DFT results

Crystal, Space group, Theory, Remark, Energy of mixing from Cd2SeTe and Cd2SeS in the R3m structure [meV/atom]
monoclinic Cd6Se3TeS2, Cm, vdW-DF-C09, doubtful: it includes the strain energy of another functional's geometry, -2.466